DFT results

Q: What does ωB97M-V//ωB97X-D3(BJ) give for the dissociation of ZrHF into ZrF and H in the gas phase (remark: not checked against measurements; a ground state's spin is unsure)?
A: The bond cleavage energy at 0 K is 2.94 eV.

Q: What does optB88-vdW//r2SCAN+rVV10 give for the reaction O-[C4H12NSi]* + Ru(EtCp)2 → O-Ru(EtCp)* + [C4H12NSi]EtCp (Ru(EtCp)2 = bis(ethylcyclopentadienyl)ruthenium) at a full inhibitor layer of bis(dimethylamino)dimethylsilane (bound by SiMe2(NMe2)2 + H* → SiC4H12N* + C2H7N; 2.1 per nm²) on a-SiO2 slab with 4.1 surface OH per nm² (supercell area of 1.45 nm²) (remark: not checked against measurements; from a constrained structure, not a true saddle; one patch of a glass that a learned potential made; the slab has a lower form)?
A: The transition-state level, with the zero of energy at the separated reactants is 3.01 eV and the energy barrier with respect to the adsorbed state is 4.12 eV.

Q: What does ωB97M-V without VV10//ωB97X-D3(BJ) give for gaseous SiH3(NCO) (name: (isocyanato)silane)?
A: The molecular dipole moment is 2.14 D.

Task: estimate the ωB97M(2)//PBE0-D3(BJ) result for the gas-phase reaction GeI3 → GeI2 + I.
Answer: enthalpy of bond dissociation at 298 K 99.6 kJ mol⁻¹

Q: What does ωB97M-V without VV10//ωB97X-D3(BJ) give for gaseous Ni(N2) (name: (dinitrogen)nickel)?
A: The molecular dipole moment is 2.01 D.

Task: estimate the detailed balance with unit sticking on rev-vdW-DF2 result for BH2OH_ads on molybdenum (111) (remark: this method missed its lab check on binding energies).
Answer: common logarithm of the desorption rate coefficient k_des in s⁻¹ at 200 °C -3.1, common logarithm of the desorption rate coefficient k_des in s⁻¹ at 300 °C 0.4 and common logarithm of the desorption rate coefficient k_des in s⁻¹ at 400 °C 2.9

Task: estimate the rev-vdW-DF2//r2SCAN+rVV10 result for the etch step (*Ge)2GeF2 + F2(g) → (*Ge)GeF3 + *GeF (F2 breaking the Ge-Ge back bond; once the site has reacted with 1 F2) on F-terminated Si0.5Ge0.5(100)-(2×1) surface with one F per dimer atom (cell area 1.22 nm²) (remark: not checked against measurements; one random arrangement of the alloy).
Answer: initial-state adsorption energy E_ads (negative values indicate binding) -0.09 eV, reaction energy relative to the separated reactants -5.70 eV and energy of reaction at the most stable site found, referenced to the separated reactants -5.81 eV

Q: What does RPBE//rev-vdW-DF2 give for Al(N(CH3)2)2(acac)* → Al(N(CH3)2)(acac)* + N(CH3)2* on the Al/Co-terminated CoAl(110) surface (acac: acetylacetonate) (remark: the program warned about an electronic state; the reactant is unbound in this method, so this means little)?
A: The E_a from the adsorbed reactant is 0.94 eV.

Q: What does r2SCAN give for amorphous gallium zinc oxide (5:1 Ga:Zn) with one O replaced by Cl (charge -1, as a chloride ion, with two electrons trapped near it, with Cl bonded to Ga at 2.20 Å, Zn at 2.36 Å, Zn at 2.78 Å) (remark: a learned potential made the glass)?
A: The highest local vibrational mode frequency of the defect (harmonic, frozen host) is 379 cm⁻¹ and the Bader charge q_Bader of that Cl is -0.68 e.

Task: estimate the PBEsol + Landauer transport result for S solute at the 52.2° asymmetric Σ75 (3 -4 0)/(2 -11 10) boundary in NiAl (CsCl structure) (lowest configuration found in the search, areal density 3.25 solute atoms/nm²) (remark: the same calculation in r2SCAN missed its lab check on pure metals' clean boundaries; the solute changed the boundary's structure; may not be converged).
Answer: solute-induced increase in specific grain boundary resistance 0.247 fΩ m², Sharvin-corrected specific resistance 0.935 fΩ m², average electron reflection coefficient, incident from the (3 -4 0) grain 49.0 %, average electron reflection coefficient, incident from the (2 -11 10) grain 49.4 % and Landauer G/A 0.5256 ×10¹⁵ S/m²

Task: estimate the HSE06 result for an As atom occupying a N lattice site in GaN (q = +1, 1 unpaired spin) (remark: rough, as its electronic state depends on the k-points).
Answer: on-site IFC of As (softest axis) 12.9 eV/Å², intermediate principal value of the onsite force-constant tensor Φ_ii of the arsenic atom 17.6 eV/Å² and As self-force constant along the stiffest principal axis 20.6 eV/Å²

Q: What does HSE06 on r2SCAN+rVV10 geometries give for a bilayer of α-In2Se3-type Ga2Se3 (fourfold side down) on α-In2Se3-type Ga2Se3 (fourfold side up) in AcBbA CbBaC stacking (stacking written from the bottom layer up, anion sites capitalized) (remark: not checked against measurements)?
A: The theoretical E_g is 1.7 eV.

Task: estimate the r2SCAN ΔSCF on HSE06 geometries result for an N atom (bonded to 1 Si at 1.89 Å and 3 Ga at 1.92 to 2.06 Å; 3.0 Å from the defect's centre; 0.3 Å into the GaN from the interface at the N face (000-1) of GaN) at interstitial H (charge +1; 2.5 Å into the GaN from the interface at the N face (000-1) of GaN) in a stack of SiO2/GaN (polar faces) (remark: atoms' shifts narrowly missed their lab check; one small model of the interface).
Answer: E_B(N 1s, with defect) − E_B(N 1s, same atom without defect) 0.72 eV

Q: What does r2SCAN-D4//ωB97X-D3(BJ) give for the gas-phase dissociative ionization e⁻ + AsHEt → AsEt⁺ + H + 2 e⁻ (remark: not checked against measurements)?
A: The thermochemical threshold E_th(0 K) is 11.42 eV.

Q: What does transition-state theory on rev-vdW-DF2//r2SCAN+rVV10 give for the reaction Hthd → C11H19O2* + H* (by C-H scission, with the H going to the surface's N; Hthd = 2,2,6,6-tetramethyl-3,5-heptanedione (enol)) on TiN(100) (clean surface) (in-plane cell area 1.78 nm², pressure of the gas 10 Pa) (remark: this method missed its lab check on sticking probabilities; the product can fall back, so it assumes a further step that takes 1 s; with estimated vibrations)?
A: The log₁₀ of the net reaction rate per surface site (s⁻¹) at 150 °C, side reactions ignored is -21.6, the log₁₀ of the net reaction rate per surface site (s⁻¹) at 250 °C, side reactions ignored is -17.2, the log₁₀ of the net reaction rate per surface site (s⁻¹) at 350 °C, side reactions ignored is -15.3 and the log₁₀ of the net reaction rate per surface site (s⁻¹) at 450 °C, side reactions ignored is -15.1.

Q: What does optB88-vdW//rev-vdW-DF2 give for the reaction MoH2Cp2(g) + 4 SiH3Cl(g) → MoSi2(s) + CpH(g) + 2 SiCl2(g) + 5/2 C2H2(g) + 13/2 H2(g) (remark: this method missed its lab check, putting depositions too far uphill)?
A: The E_elec(products) − E_elec(reactants) is 6.54 eV, the ΔG_rxn (200 °C, each gas at 1 bar) is 1.52 eV, the ΔG_rxn (300 °C, each gas at 1 bar) is 0.58 eV and the ΔG_rxn (400 °C, each gas at 1 bar) is -0.37 eV.